Simulation summary

According to PBEsol on r²SCAN+rVV10 geometries, a free-standing (101) film of 6 cation layers cut from tetragonal (P42/nmc) Hf0.5Zr0.5O2 (indexed on a 3.6 × 3.6 × 5.2 Å cell, Hf and Zr in alternate planes, with 2 H2O taken up on each face, doped with 2 N for O and 1 O vacancy per 45 Å² cell, dopants in the outermost cation layer at the face with the higher vacuum level before doping) (remark: not checked against measurements) has a solution energy (taking up NH3 and giving off H2O) of 1.212 eV per N.

According to PBEsol on r²SCAN+rVV10 geometries, an unsupported (111) nanosheet comprising 6 cationic layers of m-ZrO$_{2}$ (P21/c) (bare, doped with 2 N for O and 1 O vacancy per 49 Å² cell, dopants in the middle layers) (remark: not checked against measurements) has a solution energy (taking up NH3 and giving off H2O) of 2.900 eV per N and a magnitude of the change on doping in the vacuum-level step of 0.01 eV.

At the one-shot HSE06 on r²SCAN+rVV10 orbitals and geometries level, an isolated TiO$_{2}$(101) slab of 6 cation layers cleaved from bulk anatase (I41/amd) (2×1 cell, bare, doped with 2 N for O and 1 O vacancy per 39 Å² cell, dopants in the middle layers) (remark: not checked against measurements) shows a solution energy (taking up NH3 and giving off H2O) of 2.408 eV per N.